Formula & Space group & Theory & Formation energy per atom [eV per atom] \\
\hline
CrIr$_{3}$ & Pm$\bar{3}$m, #221 & r2SCAN & -0.25 \\
C11H17N5S2 & P-1 & r2SCAN+rVV10 & -0.02 \\
Rb$_{2}$CaGeI$_{6}$ & Fm$\bar{3}$m, #225 & r2SCAN+rVV10 & -1.27 \\
Pd$_{4}$Se & Fdd2, #43 & r2SCAN & -0.09 \\
BaMg2AgIn & I4mm & r2SCAN & -0.29 \\
Ni$_{2}$VSe$_{4}$ & P$\bar{4}$2m, #111 & r2SCAN+rVV10 & -0.50 \\
Ni$_{5}$GaAs & P4/mmm, #123 & r2SCAN & -0.28 \\
K$_{4}$As$_{2}$O$_{7}$ & C2/c, #15 & r2SCAN & -1.83 \\
Ni$_{3}$ZnSi$_{5}$ & C2/c, #15 & r2SCAN & -0.37 \\
La$_{4}$CeN$_{5}$ & I4, #79 & r2SCAN & -1.56 \\
Mg(IO$_{3}$)$_{2}$·4H$_{2}$O & P2$_{1}$/c, #14 & r2SCAN+rVV10 & -1.06 \\
Cs2CuAuF8 & Immm & r2SCAN & -2.06 \\
Y$_{6}$AgAl$_{5}$ & Cmmm, #65 & r2SCAN & -0.42 \\
Y$_{3}$Ge$_{7}$ & Cmmm, #65 & r2SCAN & -0.53 \\
Sr$_{2}$MgIr$_{4}$Sb$_{3}$ & P$\bar{4}$m2, #115 & r2SCAN & -0.59 \\
Ba$_{4}$PbBr$_{10}$ & Immm, #71 & r2SCAN+rVV10 & -2.22 \\
C$_{5}$H$_{16}$ClN$_{2}$O$_{4}$PPd & P$\bar{1}$, #2 & r2SCAN+rVV10 & -0.59 \\
Ag3PdF6 & P21/c & r2SCAN & -1.32 \\
Pt$_{2}$GeSi & P2$_{1}$/m, #11 & r2SCAN & -0.58 \\
VMoPt$_{14}$ & P4/mmm, #123 & r2SCAN & -0.24 \\
CoV(PO$_{4}$)$_{2}$ & P2$_{1}$/m, #11 & r2SCAN+U & -2.28 \\
Co$_{2}$PdSe$_{6}$ & C2/m, #12 & r2SCAN+rVV10 & -0.28 \\
La$_{2}$YbRhO$_{6}$ & P2$_{1}$/c, #14 & r2SCAN & -2.97 \\
Mn5Si3-type Y$_{5}$Si$_{3}$ & - & r2SCAN & -0.78 \\